According to r²SCAN+U, Ag₃NiNbO₅ in C2/m has a crystallographic density Dx of 7.38 g/cm^3 and an energy relative to competing phases of 114 meV atom⁻¹. According to DFT-r2SCAN, LaMnSi in P4/nmm has a mean atomic volume of 22.2 Å^3/atom. At the DFT-r2SCAN level, CaTiSe₂ in R3̄m shows a mean atomic volume of 22.4 Å^3/atom. According to r²SCAN+rVV10, Sn₃SbAs in C2/m has a magnetic moment of 0.00 Bohr magnetons per atom. According to DFT-r2SCAN, LaY₂H₆ in Immm has a crystallographic density Dx of 4.64 g/cm^3, an energy relative to competing phases of 19 meV atom⁻¹, an E_coh per atom of 3.67 eV atom⁻¹ and a N(EF) of 0.26 per eV per atom. At the DFT-r2SCAN level, ReMnGe₂ in P2₁/c shows a crystallographic density Dx of 10.39 g/cm^3, an energy relative to competing phases of 100 meV atom⁻¹, an E_coh per atom of 4.61 eV atom⁻¹ and a N(EF) of 0.42 per eV per atom. At the DFT-r2SCAN level, Cs₂Hg₂S₃ in Amm2 shows a theoretical smallest direct band-gap energy Eg,dir of 2.60 eV and a theoretical fundamental gap including spin–orbit effects of 2.44 eV. According to r²SCAN+rVV10, Sb4Te3Se3 in Cm has a heat of formation of -0.21 eV atom⁻¹. According to DFT-HSE06, AlBO3 in Cc has a theoretical smallest direct band-gap energy Eg,dir of 8.34 eV. At the DFT-r2SCAN level, AcAgOSe in P4/nmm shows a bulk modulus B0 of 69 GPa. At the r²SCAN+U level, ZnWO₃ in C2/m shows a mean atomic volume of 11.9 Å^3/atom. At the DFT-HSE06 level, Sr₄PbO₆ in R3̄c shows a theoretical smallest direct band-gap energy Eg,dir of 3.80 eV and a crystallographic density Dx of 6.17 g/cm^3.